DFT results

## solid Ru(C5Me5)(C11H11) (C11H11 has SMILES Cc1ccc(C)[c-]2cccc12), crystal of discrete molecules packed in P21/c, 4 f.u. in the primitive cell
r2SCAN-D4//rev-vdW-DF2 results
remark: the same calculation in rev-vdW-DF2 missed its lab check on differences between like compounds
electronic energy change on sublimation (no vibrational terms): 109.3 kJ mol⁻¹
sublimation enthalpy at 298 K, estimated as the static lattice energy magnitude minus 2RT: 104.4 kJ mol⁻¹
ΔE_disp (D4 part of the static sublimation energy): 76.5 kJ mol⁻¹